DFT results

bixbyite yttrium oxide, (O(i) + H(i)) complex, charge 0, spin 1/2, about C1 symmetry, nucleus: Y with 6 O at 2.25 to 2.30 Å, 4.18 Å from the atom with the most spin
functional: r2SCAN on HSE06 geometries
remark: this charge is never the stable one; the isotropic part lacks core polarization
⁸⁹Y isotropic hyperfine coupling constant: -4.15 MHz
anisotropic ⁸⁹Y hyperfine parameter b (A∥ = a + 2b): -1.88 MHz